Calculated properties

With r2SCAN, we obtain for Ag<sub>4</sub>Mg<sub>5</sub>Tl (No. 123) a V/N of 19.1 A^3/atom.